First-principles data

compound  space group  theory  E_f [eV/atom]
YGaSe₂  Pm  PBEsol  -1.32